Simulation summary

formula, system, method, remark, a_iso(¹¹B) [MHz], ¹¹B anisotropic hyperfine constant b (A∥ = a + 2b) [MHz]
hexagonal boron nitride, "boron-on-nitrogen antisite defect next to a carbon substitutional on nitrogen, at the measured lattice, charge 0, spin 1/2, about C1 symmetry, nucleus: B with 1 N at 1.38 Å, 1 C at 1.50 Å and 1 B at 1.59 Å, 1.59 Å from the atom with the most spin", HSE06 hybrid DFT, in a test radical the isotropic part was over 25% off the all-electron value, 18.2, 10.7